DFT results

| Compound | System | Theory | Remark | In 1s binding energy shift in the initial-state approximation, relative to the In mean in the pristine film [eV] | Initial-state In 1s core-level shift (CLS) from the same atom's binding energy in the pristine structure [eV] |
|---|---|---|---|---|---|
| underdense amorphous InGaZnO₄ of density 5.24 g/cm³ | In atom (bonded to 6 O; 2.78 Å from the defect) at interstitial H (charge +1; as a hydroxyl; nearest metals Zn at 2.5 Å, Zn at 2.5 Å, In at 2.8 Å, In at 2.8 Å and Ga at 2.9 Å) | r²SCAN | not checked against measurements; a learned potential made the glass; includes a lasting rearrangement of the glass; without the cell's charged background, about 0.2 eV higher per unit of positive charge; with the core hole its sign may differ | -0.20 | 0.20 |